With AM05, we obtain for SrAg5Ga (I-4m2) a D(E) averaged from about 0.2 eV below to about 0.2 eV above E_F of 0.359 states/eV per atom.

With HSE06, we obtain for Ti3Fe2Ga3 (P-62m) a B_0 of 155 GPa.

Calculations on SrMgSe2 (R-3m) (+1.5% biaxial strain in the (0001) plane, other dimensions held) with vdW-DF3-opt1 yield a computed energy gap of 2.10 eV.

Calculations on In2Al4P3As3 (P3m1) with r2SCAN+D3(BJ) yield a ΔE_f of -0.53 eV/atom.